Computed values

According to r2SCAN, Ag2ZnSnS2Te2 (Fmm2) (remark: without LO-TO splitting) has a highest optical phonon frequency at Γ of 288 cm^-1. At the r²SCAN+D3(BJ) level, Bi3AsS6 (R3m) (remark: without LO-TO splitting) shows a highest optical phonon frequency at Γ of 286 cm^-1. At the PBEsol level, YNbN2 (P6_3/mmc) (ε_biax = +3% in the (0001) plane) (remark: without LO-TO splitting) shows a highest optical phonon frequency at Γ of 647 cm^-1. According to PBEsol, Cs2CaCd2S4 (C2/m) (-1.2% [100] uniaxial strain) (remark: without LO-TO splitting) has a highest optical phonon frequency at Γ of 295 cm^-1. According to LDA, half-Heusler TiPtGe (-1% [001] uniaxial strain) (remark: without LO-TO splitting) has a highest optical phonon frequency at Γ of 256 cm^-1. According to PBEsol, WMo2C3 (Amm2) (remark: without LO-TO splitting) has a highest optical phonon frequency at Γ of 677 cm^-1. At the r2SCAN level, LiAg2Si (Fm-3m) (remark: without LO-TO splitting) shows a highest optical phonon frequency at Γ of 335 cm^-1. At the r2SCAN level, LaAu4Sb (F-43m) (remark: without LO-TO splitting) shows a highest optical phonon frequency at Γ of 176 cm^-1. At the PBEsol level, Pt2NiSi6 (P-3m1) (remark: without LO-TO splitting) shows a highest optical phonon frequency at Γ of 366 cm^-1. At the PBEsol level, VFe2 (I4/mmm) (remark: doubtful; without LO-TO splitting) shows a highest optical phonon frequency at Γ of 292 cm^-1. At the HSE06 level, RbLi2CuS2 (I4/mmm) (remark: without LO-TO splitting) shows a highest optical phonon frequency at Γ of 426 cm^-1. According to HSE06, BaCdPt2In (F222) (remark: without LO-TO splitting) has a highest optical phonon frequency at Γ of 140 cm^-1. According to r2SCAN, Au2HfCl2Br4 (C2/m) (remark: without LO-TO splitting) has a highest optical phonon frequency at Γ of 320 cm^-1. According to PBEsol, BaSiF6 (R-3m) (remark: without LO-TO splitting) has a highest optical phonon frequency at Γ of 709 cm^-1. According to LDA, ordered Cd0.25Hg0.75Te (I-42m) (remark: without LO-TO splitting) has a highest optical phonon frequency at Γ of 158 cm^-1. At the PET-OMAD-S (machine-learned potential) level, NbTi2C2 (R-3m) (remark: without LO-TO splitting) shows a highest optical phonon frequency at Γ of 633 cm^-1.